Simulation summary

| crystal | space group | case | method | remark | S at carrier concentration 1e+18 cm⁻³ and T = 900 K [μV/K] | S at carrier concentration 1e+19 cm⁻³ and T = 900 K [μV/K] | S at carrier concentration 1e+20 cm⁻³ and T = 900 K [μV/K] | S at carrier concentration 1e+21 cm⁻³ and T = 900 K [μV/K] |
|---|---|---|---|---|---|---|---|---|
| Mg<sub>4</sub>ZnO<sub>5</sub> | C2/m | holes in the valence band | r2SCAN + spin-orbit coupling | - | 845 | 647 | 449 | 253 |
| Cd<sub>2</sub>TeSe | P-4m2 | holes in the valence band | HSE06 + spin-orbit coupling | - | 630 | 436 | 249 | 107 |
| TiSb<sub>2</sub> | I4/mcm | mobile electrons | HSE06 + spin-orbit coupling | - | -29 | -30 | -33 | -55 |
| SrBeF<sub>4</sub> | P2<sub>1</sub>/c | holes in the valence band | HSE06 + spin-orbit coupling | The holes are so heavy that they may hop rather than move in bands, which the calculation assumes | 892 | 693 | 495 | 297 |
| InO(OH) | Pmn2<sub>1</sub> | holes in the valence band | HSE06 + spin-orbit coupling | - | 902 | 704 | 506 | 312 |
| BiAlS<sub>3</sub> | P2<sub>1</sub>/c | holes in the valence band | r2SCAN + spin-orbit coupling | - | 770 | 572 | 374 | 185 |
| GaAl<sub>2</sub>Sb<sub>3</sub> | Cc | mobile electrons | HSE06 + spin-orbit coupling | - | -693 | -495 | -300 | -125 |
| YAg<sub>3</sub>Se<sub>3</sub> | R-3 | holes in the valence band | r2SCAN + spin-orbit coupling | The undoped crystal's own electrons and holes change the coefficient by 10 μV/K or more up to 10¹⁸ per cm³ at 900 K, and the second set's often at heavier doping and lower temperature too. Those values hang on the gap, and on giving electrons and holes the same relaxation time. r2SCAN usually makes a gap too narrow. HSE06 gives these bands a gap of 1.49 eV | 670 | 507 | 312 | 132 |
| CdInSbTe | R3m | holes in the valence band | r2SCAN + spin-orbit coupling | The undoped crystal's own electrons and holes change the coefficient by 10 μV/K or more up to 10¹⁸ per cm³ at 600 K and up to 10¹⁹ at 900 K, and the second set's often at heavier doping and lower temperature too. Those values, of which some even have their sign reversed, hang on the gap, and on giving electrons and holes the same relaxation time. r2SCAN usually makes a gap too narrow. HSE06 gives these bands a gap of 0.55 eV | -64 | 317 | 197 | 77 |
| WO<sub>3</sub> | Pbcm | mobile electrons | HSE06 + spin-orbit coupling | - | -638 | -440 | -243 | -72 |
| Li<sub>3</sub>Ga(BO<sub>3</sub>)<sub>2</sub> | P-1 | holes in the valence band | HSE06 + spin-orbit coupling | The holes are so heavy that they may hop rather than move in bands, which the calculation assumes | 812 | 614 | 416 | 216 |
| AsOF | Cc | electrons | r2SCAN + spin-orbit coupling | - | -753 | -555 | -359 | -177 |